{"formula": "In2Sb2Se3Te3", "sg": "C2/m", "case": "sheet, 2 layers", "xc": "rVV10", "ionisation energy [eV]": 5.32}
{"formula": "CdAt2", "sg": "R-3m", "case": "nanosheet, 4-layer slab", "xc": "MGGAC", "ionisation energy [eV]": 6.39}
{"formula": "wurtzite-stannite Cu2CdGeSe4 (110)", "case": "d_slab = 10.4 Å", "xc": "r²SCAN", "ionisation energy [eV]": 4.96}
{"formula": "TiMnPtAl", "sg": "F-43m", "case": "(110) surface, 8.5 Å film", "xc": "HISS", "ionisation energy [eV]": 4.95}